Computed values

α-cristobalite SiO2(101) slab terminated by 4.9 single Si–OH groups per nm² of surface, etch step (*O)TiF3 + HF(g) + H2O(g) → *OH + H2O(g) + TiF4(g) (HF breaking the last Ti-O back bond, with H2O as the proton's relay; once the site has reacted with 2 HF; Ti in place of the reacting Si atom; the site also has a dative bond to *OH), 1.63 nm² cell
functional: HSE06-D3(BJ)//r²SCAN+rVV10 with a ωB97M-V cluster correction
remark: r2SCAN+rVV10 missed its lab check on barriers; a higher saddle may lie on the way; the saddle covers only a later part of the step
activation barrier relative to the adsorbed reactants: 0.74 eV
barrier height relative to the separated reactants: -0.58 eV